| Formula | Space group | Case | observed | Method | Remark | Result |
|---|---|---|---|---|---|---|
| FePdSi4 | No. 166 | (11-20)-oriented surface, 5.6 Å film | - | r2SCAN+rVV10 | - | mean density of states in a window of roughly ±0.2 eV centred on EF 0.379 states/eV per atom |
| CsCl | - | (110) film, about 8 Å thick, with Rb for the outermost Cs | - | PBE0@PBE | - | calculated lowest direct band-gap energy E_dir 6.272 eV |
| rhombohedral MoS2 | - | sheet, 2 layers | - | PBE+D2 | doubtful | electron effective mass 0.78 m_0 |
| NiAg2Al5 | No. 25 | - | - | MACE-MPA-0 (machine-learned potential) | - | K0 93 GPa |
| NiFe | No. 66 | (001)-oriented surface, 6.2 Å film | - | RPBE | - | E_vac − EF 3.61 eV |
| R-MnO2 | - | - | - | DFT-LDA | not the ground state | magnetization M 1.00 μB/atom |
| tetragonal rutile SnO2 | - | (101)-oriented surface, 10.8 Å film | bulk SnO2 (P42/mnm): band gap 3.6 eV (bulk) | HSE06@PBE | - | calculated energy band gap 1.99 eV |
| Nb2O5 | Pmmn | (010) surface, 19.3 Å film | Nb2O5 (phase not stated): ionisation energy 7.79 eV | HSE06@PBE | - | ionization energy 7.00 eV |
| L11 CuNi | - | (11-20)-oriented surface, 7.4 Å film | - | DFT-LDA | - | mean density of states in a window of roughly ±0.2 eV centred on EF 1.160 states/eV per atom |
| Al3NP2 | No. 6 | - | - | r²SCAN | - | ΔHf -0.83 eV atom⁻¹ |
| NaSbTe2 | R-3m | (11-20) surface, 4.4 Å film | - | DFT-LDA | - | E_vac − E_CBM 3.37 eV |
| LiGaSSe | No. 31 | (100)-oriented surface, 9.7 Å film | - | r²SCAN | - | E_vac − E_CBM 3.63 eV |
| ceria (CeO2) | - | (111)-oriented surface, 12.5 Å film | CeO2 (Fm-3m): electron affinity 4 eV (from conduction band minimum versus vacuum) | GGA-PBEsol | - | E_vac − E_CBM 4.40 eV |
| ReMn5Pt2 | P4/mmm | neutral Pt vacancy (next to 12 Mn), 32-atom cell, from the pure elements | - | r²SCAN | doubtful: it includes the strain energy of another functional's geometry | ΔEf 3.08 eV |
| In2GaN3 | No. 156 | Cd incorporated on the In sublattice (site 4 of 4), 1 in 12 | - | GGA-PBE | doubtful: it includes the strain energy of another functional's geometry | energy of substitution 1.99 eV |
| columbite TiO2 | - | neutral Li interstitial, 24-atom cell, Ti-rich | - | PET-OMat-S+D3(BJ) (machine-learned potential) | - | ΔEf -1.51 eV |
| Bi3Sb3Se3Te2S4 | - | sheet | - | GGA-PBE | doubtful: it includes the strain energy of another functional's geometry | ΔHf -0.25 eV atom⁻¹ |
| CdI2-type HfS2 | - | sheet, 3 layers | - | optB86b-vdW | - | ionization energy 6.49 eV |
| zircon-type ThGeO4 | - | (100)-oriented surface, 10.9 Å film | - | HSE06+D3(BJ) | - | E_vac − E_CBM 2.67 eV |
| BiSb5Te9 | Cm | sheet, 2 layers | - | PET-MAD-S 1.6+D3(BJ) (machine-learned potential) | - | cleavage energy Ecl 0.35 J/m^2 |
| Cu4Zr3Pd | No. 229 | - | - | GGA-PBE | doubtful: it includes the strain energy of another functional's geometry | CuZr–CuPd mixing energy (Pm-3m endmembers as reference) 2.007 meV per atom |
| MoSeTe | P21/m | - | - | PBE+D3(BJ) | - | lattice parameter a 6.288 Å; b-axis length 3.283 Å; c-axis length 13.18 Å; volumetric mass density 7.483 g/cm³; avg. NN distance rNN 2.602 Å; conventional unit cell angle β 99.37 degrees |
| cubic Mg2Si | - | neutral Mg vacancy, 24-atom cell, Mg-rich | - | GGA-PBEsol | doubtful | ΔEf 1.89 eV |
| TiSiC2 | No. 186 | (11-20)-oriented surface, 8.1 Å film | - | PW91 | - | E_vac − E_CBM 3.43 eV |